{"compound": "As2Te2S", "space_group": "R-3m", "system": "electrons", "method": "r2SCAN + spin-orbit coupling", "remark": "The undoped crystal's own electrons and holes change the coefficient by 10 μV/K or more up to 10¹⁸ per cm³ at 600 K and up to 10¹⁹ at 900 K, and the second set's often at heavier doping and lower temperature too. Those values hang on the gap, and on giving electrons and holes the same relaxation time. r2SCAN usually makes a gap too narrow. HSE06 gives these bands a gap of 0.81 eV", "maximum PF/τ at 600 K [×10¹⁰ W/(m K² s)]": 62, "maximum PF/τ at 900 K [×10¹⁰ W/(m K² s)]": 120}
{"compound": "WSe2", "space_group": "P63mc", "system": "electrons", "method": "r2SCAN + spin-orbit coupling", "remark": "The undoped crystal's own electrons and holes change the coefficient by 10 μV/K or more up to 10¹⁸ per cm³ at 900 K, and the second set's often at heavier doping and lower temperature too. Those values hang on the gap, and on giving electrons and holes the same relaxation time. r2SCAN usually makes a gap too narrow. HSE06 gives these bands a gap of 1.46 eV", "maximum PF/τ at room temperature [×10¹⁰ W/(m K² s)]": 15, "maximum PF/τ at 600 K [×10¹⁰ W/(m K² s)]": 52, "maximum PF/τ at 900 K [×10¹⁰ W/(m K² s)]": 84}
{"compound": "MgHfF6", "space_group": "Fm-3m", "system": "electrons as charge carriers", "method": "HSE06 + spin-orbit coupling", "maximum PF/τ at room temperature [×10¹⁰ W/(m K² s)]": 3.2, "maximum PF/τ at 600 K [×10¹⁰ W/(m K² s)]": 9.1, "maximum PF/τ at 900 K [×10¹⁰ W/(m K² s)]": 16}
{"compound": "indium monosulfide", "space_group": "P-6m2", "system": "holes", "method": "r2SCAN + spin-orbit coupling", "maximum PF/τ at 900 K [×10¹⁰ W/(m K² s)]": 26}
{"compound": "Bi2Ge3Se6", "space_group": "R3m", "system": "electrons", "method": "HSE06 + spin-orbit coupling", "maximum PF/τ at room temperature [×10¹⁰ W/(m K² s)]": 0.14, "maximum PF/τ at 600 K [×10¹⁰ W/(m K² s)]": 1.7, "maximum PF/τ at 900 K [×10¹⁰ W/(m K² s)]": 2.6}
{"compound": "Sr2NbN3", "space_group": "C2/c", "system": "holes", "method": "HSE06 + spin-orbit coupling", "maximum PF/τ at 600 K [×10¹⁰ W/(m K² s)]": 21, "maximum PF/τ at 900 K [×10¹⁰ W/(m K² s)]": 25}
{"compound": "W3MoSe4S4", "space_group": "P3m1", "system": "holes", "method": "HSE06 + spin-orbit coupling", "maximum PF/τ at room temperature [×10¹⁰ W/(m K² s)]": 2.6, "maximum PF/τ at 600 K [×10¹⁰ W/(m K² s)]": 8.2, "maximum PF/τ at 900 K [×10¹⁰ W/(m K² s)]": 18}
{"compound": "CuAuTeSe3", "space_group": "P21/m", "system": "electrons", "method": "HSE06 + spin-orbit coupling", "maximum power factor per unit relaxation time (PF/τ) for Seebeck magnitudes ≥ 100 μV/K at 600 K [×10¹⁰ W/(m K² s)]": 9.6, "maximum power factor per unit relaxation time (PF/τ) for Seebeck magnitudes ≥ 100 μV/K at 900 K [×10¹⁰ W/(m K² s)]": 20}
{"compound": "Bi4Se3S3", "space_group": "Pmc2_1", "system": "holes", "method": "HSE06 + spin-orbit coupling", "maximum PF/τ at 600 K [×10¹⁰ W/(m K² s)]": 12, "maximum PF/τ at 900 K [×10¹⁰ W/(m K² s)]": 23}
{"compound": "Cu2AlBSe4", "space_group": "I-4", "system": "electrons", "method": "HSE06 + spin-orbit coupling", "maximum PF/τ at room temperature [×10¹⁰ W/(m K² s)]": 15, "maximum PF/τ at 600 K [×10¹⁰ W/(m K² s)]": 45, "maximum PF/τ at 900 K [×10¹⁰ W/(m K² s)]": 76}
{"compound": "barium pyrovanadate", "space_group": "P-1", "system": "electrons as charge carriers", "method": "HSE06 + spin-orbit coupling", "remark": "The electrons are so heavy that they may hop rather than move in bands, which the calculation assumes", "maximum PF/τ at room temperature [×10¹⁰ W/(m K² s)]": 4.4, "maximum PF/τ at 600 K [×10¹⁰ W/(m K² s)]": 4.5, "maximum PF/τ at 900 K [×10¹⁰ W/(m K² s)]": 4.0}
{"compound": "Cs2PdH4", "space_group": "P4_2/mnm", "system": "holes", "method": "HSE06 + spin-orbit coupling", "remark": "The holes are so heavy that they may hop rather than move in bands, which the calculation assumes", "maximum PF/τ at room temperature [×10¹⁰ W/(m K² s)]": 12, "maximum PF/τ at 600 K [×10¹⁰ W/(m K² s)]": 15, "maximum PF/τ at 900 K [×10¹⁰ W/(m K² s)]": 17}